{"compound": "GaSnO3", "space_group": "P-31m", "system": "(2-1-11) surface", "method": "PBEsol", "γ_surf [J m⁻²]": 0.77}